Q: What does r2SCAN give for a neutral Hf vacancy (VHf) (17-fold site) in Hf$_3$Cu$_6$Ga$_5$ [#12] (periodic cell with 28 atoms)?
A: The density of states within about 0.4 eV of the Fermi energy is 0.419 states/eV per atom.

Q: What does r2SCAN give for Hg substituting for Ag in La2Ag2O5 [C2/m] (1 in 8)?
A: The substitution energy is -0.03 eV.

Q: What does BEEF-vdW give for a sheet of As2O3 [C2] (2 layers)?
A: The electron affinity (EA) is 2.25 eV.

Task: estimate the PBEsol result for a (110)-oriented film of Pd$_2$AgSb (≈9-Å-thick layer with the outermost Ag substituted by Li, indices in the ordered crystal's lattice basis).
Answer: workfunction 4.21 eV